Q: What does r2SCAN+rVV10 give for AgRbCsCl4 [Cmcm]?
A: The density of states at the Fermi level is 0.38 per eV per atom.